DFT results

| compound | space group | system | theory | calculated band gap E_g [eV] |
|---|---|---|---|---|
| palladium tin selenide PdSnSe4 | C2/m | 2D sheet, 4-layer stack | DFT (LDA) | 0.31 |